Calculated properties

oxidation by aqueous H<sub>2</sub>O<sub>2</sub> plus F⁻ anion of the Si-Si back bond of SiH<sub>2</sub>-Si on an edge of an H-capped Si10 cluster ((100) model), stepwise oxidation mechanism, with 3 additional explicit waters, etchant as a preformed complex at 1 M by ωB97M-V/SMD//B3LYP-D4 (remark: this method missed its lab check) -> gas-phase electronic energy component of the Gibbs free energy of activation at 25 °C -47.4 kJ mol⁻¹, contribution of implicit solvation to the free energy of activation at 25 °C 95.8 kJ mol⁻¹, zero-point vibrational energy (ZPVE) contribution to the Gibbs energy of activation at 25 °C -4.9 kJ mol⁻¹, thermal enthalpy component of the free energy barrier at 25 °C 1.5 kJ mol⁻¹, entropic component of the activation free energy (−TΔS, 25 °C) 52.9 kJ mol⁻¹
Ge-H bond cleavage of cluster GeH<sub>2</sub>(GeH<sub>3</sub>)-H (Ge model) by H2O(aq) helped by NH<sub>3</sub>, direct mechanism with no adduct intermediate, 3 additional explicit waters, etchant concentration 1 mol/L by ωB97M-V/SMD//B3LYP-D4 (remark: this method missed its lab check; ωB97M-V's barriers for Ge and SiGe are far above those from measured etch rates) -> gas-phase electronic energy component of the Gibbs free energy of activation at 25 °C 175.1 kJ mol⁻¹, contribution of implicit solvation to the free energy of activation at 25 °C -65.3 kJ mol⁻¹, zero-point vibrational energy (ZPVE) contribution to the Gibbs energy of activation at 25 °C -8.2 kJ mol⁻¹, thermal enthalpy component of the free energy barrier at 25 °C 1.4 kJ mol⁻¹, entropic component of the activation free energy (−TΔS, 25 °C) 46.9 kJ mol⁻¹
the aqueous cleavage of the Al-N bond of Al(OH)2(H2O)-NH2 (a cluster model of AlN) by OH⁻, 3 further explicit waters, etchant at 1 mol/L, hydrolysis by ωB97M-V/SMD//B3LYP-D4 (remark: this method missed its lab check; the metal has fewer neighbors than in many solids, so may react far more easily than its film; the metal may hold too few waters; ωB97M-V's barriers on metals are below measured ones) -> gas-phase electronic energy component of the Gibbs free energy of activation at 25 °C 42.1 kJ mol⁻¹, contribution of implicit solvation to the free energy of activation at 25 °C -25.4 kJ mol⁻¹, zero-point vibrational energy (ZPVE) contribution to the Gibbs energy of activation at 25 °C -8.2 kJ mol⁻¹, thermal enthalpy component of the free energy barrier at 25 °C 2.4 kJ mol⁻¹, entropic component of the activation free energy (−TΔS, 25 °C) -7.0 kJ mol⁻¹
Ge-O bond breaking by HF<sub>2</sub>⁻(aq) in GeO<sub>2</sub> modeled as a Ge(OH)<sub>3</sub>-OGe(OH)<sub>3</sub> cluster, associative attack at 1 molar etchant, with 2 more water molecules included explicitly by ωB97M-V/SMD//B3LYP-D4 (remark: this method missed its lab check) -> gas-phase electronic energy component of the Gibbs free energy of activation at 25 °C 38.2 kJ mol⁻¹, contribution of implicit solvation to the free energy of activation at 25 °C -27.5 kJ mol⁻¹, zero-point vibrational energy (ZPVE) contribution to the Gibbs energy of activation at 25 °C -1.8 kJ mol⁻¹, thermal enthalpy component of the free energy barrier at 25 °C -2.3 kJ mol⁻¹, entropic component of the activation free energy (−TΔS, 25 °C) 6.7 kJ mol⁻¹
the aqueous oxidation of the Si-C bond of Si(OSiH3)2(OH)-CH3 (a cluster model of a low-k organosilicate) by H2SO5, 3 further explicit waters, etchant at 1 mol/L, its parts already together, multistep oxidation by ωB97M-V/SMD//B3LYP-D4 (remark: this method missed its lab check; B3LYP-D4 and ωB97M-V disagree, so the saddle may be misplaced; probably too high, as this functional overestimates saddles with a long O-O bond) -> gas-phase electronic energy component of the Gibbs free energy of activation at 25 °C 52.7 kJ mol⁻¹, contribution of implicit solvation to the free energy of activation at 25 °C 52.4 kJ mol⁻¹, zero-point vibrational energy (ZPVE) contribution to the Gibbs energy of activation at 25 °C 6.6 kJ mol⁻¹, thermal enthalpy component of the free energy barrier at 25 °C -3.2 kJ mol⁻¹, entropic component of the activation free energy (−TΔS, 25 °C) 65.0 kJ mol⁻¹
the aqueous cleavage of the Si-Si bond of Si(OH)3-SiH2F (a cluster model of silicon) by water, 3 further explicit waters, in pure water, associative path by ωB97M-V/SMD//B3LYP-D4 (remark: this method missed its lab check) -> gas-phase electronic energy component of the Gibbs free energy of activation at 25 °C 38.1 kJ mol⁻¹, contribution of implicit solvation to the free energy of activation at 25 °C -2.5 kJ mol⁻¹, zero-point vibrational energy (ZPVE) contribution to the Gibbs energy of activation at 25 °C 11.3 kJ mol⁻¹, thermal enthalpy component of the free energy barrier at 25 °C -5.6 kJ mol⁻¹, entropic component of the activation free energy (−TΔS, 25 °C) 55.6 kJ mol⁻¹
cleavage of the Si–Br bond in the Si(SiH<sub>3</sub>)<sub>3</sub>–Br cluster model of halogen-etched silicon by HF<sub>2</sub>⁻ in aqueous solution, associative attack at 1 molar etchant, with 4 more water molecules included explicitly by ωB97M-V/SMD//B3LYP-D4 (remark: this method missed its lab check; rough, as its top isn't a saddle) -> gas-phase electronic energy component of the Gibbs free energy of activation at 25 °C -81.6 kJ mol⁻¹, contribution of implicit solvation to the free energy of activation at 25 °C 41.6 kJ mol⁻¹, zero-point vibrational energy (ZPVE) contribution to the Gibbs energy of activation at 25 °C 8.0 kJ mol⁻¹, thermal enthalpy component of the free energy barrier at 25 °C 4.9 kJ mol⁻¹, entropic component of the activation free energy (−TΔS, 25 °C) 43.3 kJ mol⁻¹
Ga–P bond oxidation in Ga(OH)<sub>2</sub>(H<sub>2</sub>O)-PH<sub>2</sub> (GaP cluster model) by aqueous H<sub>2</sub>O<sub>2</sub>, no additional explicit water molecules, 1 M etchant, stepwise oxidation by ωB97M-V/SMD//B3LYP-D4 (remark: this method missed its lab check; B3LYP-D4 and ωB97M-V disagree, so the saddle may be misplaced; probably too high, as this functional overestimates saddles with a long O-O bond; the metal has fewer neighbors than in many solids, so may react far more easily than its film; the metal may hold too few waters; ωB97M-V's barriers on metals are below measured ones) -> gas-phase electronic energy component of the Gibbs free energy of activation at 25 °C 14.3 kJ mol⁻¹, contribution of implicit solvation to the free energy of activation at 25 °C 45.7 kJ mol⁻¹, zero-point vibrational energy (ZPVE) contribution to the Gibbs energy of activation at 25 °C -3.6 kJ mol⁻¹, thermal enthalpy component of the free energy barrier at 25 °C -1.8 kJ mol⁻¹, entropic component of the activation free energy (−TΔS, 25 °C) 44.5 kJ mol⁻¹
H<sub>3</sub>PO<sub>4</sub>-facilitated water attack on cluster-modeled SiCN (SiF<sub>3</sub>-N(CH<sub>3</sub>)SiH<sub>3</sub>) with Si-N bond rupture in an aqueous medium, associative attack at 1 molar etchant, with 3 more water molecules included explicitly by ωB97M-V/SMD//B3LYP-D4 (remark: this method missed its lab check; ωB97M-V's Si-N barriers are far below those from measured etch rates) -> gas-phase electronic energy component of the Gibbs free energy of activation at 25 °C 87.8 kJ mol⁻¹, contribution of implicit solvation to the free energy of activation at 25 °C -35.0 kJ mol⁻¹, zero-point vibrational energy (ZPVE) contribution to the Gibbs energy of activation at 25 °C -3.6 kJ mol⁻¹, thermal enthalpy component of the free energy barrier at 25 °C -0.2 kJ mol⁻¹, entropic component of the activation free energy (−TΔS, 25 °C) -0.8 kJ mol⁻¹
oxalic acid cleavage of the In-O bond in In(OH)<sub>2</sub>(H<sub>2</sub>O)-OIn(OH)<sub>2</sub>(H<sub>2</sub>O), a cluster model of In<sub>2</sub>O<sub>3</sub>, in aqueous solution, extra explicit waters: 3, etchant: 1 M, path: new group binds to the metal first by ωB97M-V/SMD//B3LYP-D4 (remark: this method missed its lab check; the metal has fewer neighbors than in many solids, so may react far more easily than its film; the metal may hold too few waters; ωB97M-V's barriers on metals are below measured ones; forms with a further bridge, which can be much lower, were left out) -> gas-phase electronic energy component of the Gibbs free energy of activation at 25 °C -13.6 kJ mol⁻¹, contribution of implicit solvation to the free energy of activation at 25 °C 50.4 kJ mol⁻¹, zero-point vibrational energy (ZPVE) contribution to the Gibbs energy of activation at 25 °C 9.1 kJ mol⁻¹, thermal enthalpy component of the free energy barrier at 25 °C -7.1 kJ mol⁻¹, entropic component of the activation free energy (−TΔS, 25 °C) 15.5 kJ mol⁻¹
Si-O bond breaking by H2O in the water-solvated Si(GeH<sub>3</sub>)<sub>3</sub>-OH cluster model of SiGe, pure water, 3 explicit water molecules added, via the associative pathway by ωB97M-V/SMD//B3LYP-D4 (remark: this method missed its lab check) -> gas-phase electronic energy component of the Gibbs free energy of activation at 25 °C 54.5 kJ mol⁻¹, contribution of implicit solvation to the free energy of activation at 25 °C -19.0 kJ mol⁻¹, zero-point vibrational energy (ZPVE) contribution to the Gibbs energy of activation at 25 °C 2.3 kJ mol⁻¹, thermal enthalpy component of the free energy barrier at 25 °C -0.7 kJ mol⁻¹, entropic component of the activation free energy (−TΔS, 25 °C) 47.0 kJ mol⁻¹
Si-Ge bond breaking by NH<sub>2</sub>O⁻(aq) in SiGe modeled as a Si(GeH<sub>3</sub>)<sub>3</sub>-GeH<sub>3</sub> cluster, associative attack at 1 molar etchant, with 3 more water molecules included explicitly by ωB97M-V/SMD//B3LYP-D4 (remark: this method missed its lab check; ωB97M-V's barriers for Ge and SiGe are far above those from measured etch rates) -> gas-phase electronic energy component of the Gibbs free energy of activation at 25 °C -39.3 kJ mol⁻¹, contribution of implicit solvation to the free energy of activation at 25 °C 67.8 kJ mol⁻¹, zero-point vibrational energy (ZPVE) contribution to the Gibbs energy of activation at 25 °C -10.2 kJ mol⁻¹, thermal enthalpy component of the free energy barrier at 25 °C 2.1 kJ mol⁻¹, entropic component of the activation free energy (−TΔS, 25 °C) 50.4 kJ mol⁻¹
Si–N bond cleavage by aqueous HF<sub>2</sub>⁻ in the silicon nitride cluster model SiF<sub>3</sub>-NHSi(NH<sub>2</sub>)<sub>3</sub>, associative attack at 1 molar etchant, with 3 more water molecules included explicitly by ωB97M-V/SMD//B3LYP-D4 (remark: this method missed its lab check; another path, with a much lower barrier, may be taken instead; ωB97M-V's Si-N barriers are far below those from measured etch rates) -> gas-phase electronic energy component of the Gibbs free energy of activation at 25 °C -1.6 kJ mol⁻¹, contribution of implicit solvation to the free energy of activation at 25 °C 54.1 kJ mol⁻¹, zero-point vibrational energy (ZPVE) contribution to the Gibbs energy of activation at 25 °C -7.4 kJ mol⁻¹, thermal enthalpy component of the free energy barrier at 25 °C 0.3 kJ mol⁻¹, entropic component of the activation free energy (−TΔS, 25 °C) -2.4 kJ mol⁻¹
Si-N bond scission by aqueous H3PO4 in SiF3-NHSi(OH)3 (a model cluster for Si3N4), 3 extra explicit H2O, [etchant] = 1 M, associative pathway by ωB97M-V/SMD//B3LYP-D4 (remark: this method missed its lab check; another path, with a much lower barrier, may be taken instead; ωB97M-V's Si-N barriers are far below those from measured etch rates) -> gas-phase electronic energy component of the Gibbs free energy of activation at 25 °C 17.4 kJ mol⁻¹, contribution of implicit solvation to the free energy of activation at 25 °C 34.3 kJ mol⁻¹, zero-point vibrational energy (ZPVE) contribution to the Gibbs energy of activation at 25 °C -12.5 kJ mol⁻¹, thermal enthalpy component of the free energy barrier at 25 °C 1.8 kJ mol⁻¹, entropic component of the activation free energy (−TΔS, 25 °C) -6.6 kJ mol⁻¹
the aqueous oxidation of the Si-C bond of Si(OH)2F-CH3 (a cluster model of a low-k organosilicate) by H2SO5, 3 further explicit waters, etchant at 1 mol/L, its parts already together, multistep oxidation by ωB97M-V/SMD//B3LYP-D4 (remark: this method missed its lab check; probably too high, as this functional overestimates saddles with a long O-O bond) -> gas-phase electronic energy component of the Gibbs free energy of activation at 25 °C -1.5 kJ mol⁻¹, contribution of implicit solvation to the free energy of activation at 25 °C 92.7 kJ mol⁻¹, zero-point vibrational energy (ZPVE) contribution to the Gibbs energy of activation at 25 °C 1.4 kJ mol⁻¹, thermal enthalpy component of the free energy barrier at 25 °C -1.9 kJ mol⁻¹, entropic component of the activation free energy (−TΔS, 25 °C) 56.3 kJ mol⁻¹
Si–O bond cleavage in the silicon oxynitride cluster model Si(NH<sub>2</sub>)(OH)<sub>2</sub>-OSiH<sub>3</sub> by H<sub>2</sub>PO<sub>4</sub>⁻ in aqueous solution, associative attack at 1 molar etchant, with 3 more water molecules included explicitly by ωB97M-V/SMD//B3LYP-D4 (remark: this method missed its lab check; probably overstates the barrier, as another protonated group would leave first) -> gas-phase electronic energy component of the Gibbs free energy of activation at 25 °C 105.4 kJ mol⁻¹, contribution of implicit solvation to the free energy of activation at 25 °C -30.2 kJ mol⁻¹, zero-point vibrational energy (ZPVE) contribution to the Gibbs energy of activation at 25 °C -4.9 kJ mol⁻¹, thermal enthalpy component of the free energy barrier at 25 °C -2.1 kJ mol⁻¹, entropic component of the activation free energy (−TΔS, 25 °C) 6.2 kJ mol⁻¹